{"compound": "Zr2VAl3", "space_group": "R-3m", "system": "+1.2% [0001] uniaxial strain", "method": "TM", "magnetic moment per atom [μB/atom]": 0.13}
{"compound": "Cd3Hg2Se5", "space_group": "R3m", "system": "(10-10) plane strained biaxially by +1%, remaining dimensions unchanged", "method": "PET-OMat-S (machine-learned potential)", "remark": "without LO-TO splitting", "top zone-centre optical mode [cm^-1]": 173}
{"compound": "La2MgO2", "space_group": "I4/mmm", "method": "mBEEF", "formation enthalpy [eV per atom]": -2.49}
{"compound": "Pt2Te2SeS", "space_group": "Pm", "method": "PBEsol", "remark": "doubtful: it relaxed to a cell whose proportions differ from the given one's by over 8%", "formation enthalpy [eV per atom]": -0.39}
{"compound": "cubic mercury telluride", "space_group": "F-43m", "system": "+2% [111] uniaxial strain", "method": "HSEsol", "strain energy [meV/atom]": 2.412, "axial stress under uniaxial loading (tensile positive) [GPa]": 1.216}
{"compound": "zinc-blende ZnS", "space_group": "F-43m", "experimental value": "thermal conductivity = 26.4 W/(m K) (zincblende, 273 K, mineral)", "method": "PET-OMAD-S (machine-learned potential)", "κ_l,avg (300 K) [W/mK]": 43.67, "direction-averaged lattice contribution to the thermal conductivity at room temperature with every element isotopically pure [W/mK]": 51.13}
{"compound": "Pt3Ni2Au", "space_group": "P4/mmm", "system": "at 2.5 GPa", "method": "PBEsol", "magnetic moment per atom [μB/atom]": 0.36}
{"compound": "Al2CO (aluminum monoxycarbide)", "space_group": "I-42d", "method": "r²SCAN", "hole effective mass m_h* harmonically averaged over directions [mₑ]": 1.318}
{"compound": "Pt5PdSi3", "space_group": "Amm2", "method": "r²SCAN", "a [Å]": 3.588, "b [Å]": 11.34, "unit-cell edge length c [Å]": 6.398, "volumetric mass density [g cm⁻³]": 14.88, "average distance from each atom to its closest neighbor [Å]": 2.418}
{"compound": "SiBr2Cl", "space_group": "C2/m", "method": "LDA", "wavenumber of the lowest-lying optical phonon at the Brillouin zone centre (negative if imaginary) [cm^-1]": 36.25}
{"compound": "Ca3AlGa2Si2NbO14", "space_group": "C2", "system": "+1% [100] uniaxial strain", "method": "r²SCAN", "volume per atom [Å^3/atom]": 12.2}
{"compound": "Pb2HgSnTe4", "space_group": "P4mm", "method": "r²SCAN", "formation enthalpy [eV per atom]": -0.31}